Within PBEsol, the band of the bend of OH bonded to Al and Hf (one mode per cell) at the reacting site after the step Hf-O-H* + AlMe3 → Hf-O-AlMe2* + CH4 (earlier: HfCl4 binds at O-H and loses Cl as HCl, then H2O replaces the grafted group's Cl with OH, releasing HCl (three times)) on α-cristobalite SiO2(101) slab bearing 4.9 single silanols (≡Si-OH) per square nanometer of surface (simulation cell of 1.6 nm²) (remark: not checked against measurements; the product may have lower forms; rough, from few k-points) is found to have a per-cell infrared absorption intensity summed over x and y in the surface plane of 230 km/mol.
Within rev-vdW-DF2, the band of the twist of BH2 bonded to two Ge (mixed with the wag of H bonded to B and Ge; one mode per cell) at the reacting site after the step B2H6(g) → BH3* + BH3(g) (at the two atoms of one dimer (bare Ge and bare Ge)) on otherwise H-covered Ge(001)-2×1 (2.6 nm² cell) (remark: not checked against measurements; the product may have lower forms) is found to have an out-of-plane IR intensity per cell of 0.0 km/mol.
The band of the bend of OH bonded to two Zn (mixed with the bend of OH bonded to Ga; the higher in wavenumber of 2 such; one mode per cell) at the reacting site before the step O-H* + O-SiH3* → (O)2SiH2* + H2 (earlier: SiH3(NiPr2) binds at O-H and loses NiPr2 as HNiPr2) on amorphous InGaZnO4 surface with 6.9 OH groups per nm² (simulation cell of 1.2 nm²) was studied in PBEsol (remark: not checked against measurements; one small patch, and a learned potential made the glass), where its out-of-plane IR intensity per cell equals 0.8 km/mol.
Within PBEsol, the band of the bend of OH bonded to Si (mixed with the Si-O stretch of OH bonded to Si; motion of the slab's own bonds; 5 modes per cell) at the reacting site after the step O-H* + HfCl4 → O-HfCl3* + HCl on Si(111)–OH at 100% coverage of the Si atop sites (simulation cell of 1.2 nm²) (remark: not checked against measurements; an idealized termination; the product may have lower forms; rough, from few k-points) is found to have a per-cell infrared absorption intensity summed over x and y in the surface plane of 360 km/mol.
Within PBEsol, the band of the twist of NH2 bonded to Hf and Si (mixed with the rock of NH2 bonded to Hf and Si; the lower in wavenumber of 2 such; one mode per cell) at the reacting site before the step N-HfCl(NH2)2* + NH3 → N-Hf(NH2)3* + HCl (earlier: HfCl4 binds at N-H and loses Cl as HCl, then NH3 replaces the grafted group's Cl with NH2, releasing HCl (twice)) on β-phase Si3N4 (0001) surface with areal densities of 6.0 NH2/nm² and 6.0 NH/nm² (simulation cell of 1.5 nm²) (remark: not checked against measurements; rough, from few k-points) is found to have a per-cell infrared absorption intensity summed over x and y in the surface plane of 88 km/mol.
The band of the bend of OH bonded to two Hf (the highest in wavenumber of 3 such; one mode per cell) at the reacting site after the step N-H* + HfCl4 → N-HfCl3* + HCl on aminated m-HfO2(001) carrying 3.8 μ2-NH2 and 3.8 μ2-OH per nm² (simulation cell of 1.1 nm²) was studied in rev-vdW-DF2 (remark: not checked against measurements; the product may have lower forms), where its out-of-plane IR intensity per cell equals 0.2 km/mol.
Within rev-vdW-DF2, the band of the umbrella of CH3 bonded to N (3 modes per cell) at the reacting site after the step SiMe2(NMe2)2 → SiMe2(NMe2)* + NMe2* on bare α-Al2O3(0001) (1.4 nm² cell) (remark: not checked against measurements; other bonds also changed, which the equation doesn't show; the product may have lower forms) is found to have an out-of-plane IR intensity per cell of 0.6 km/mol.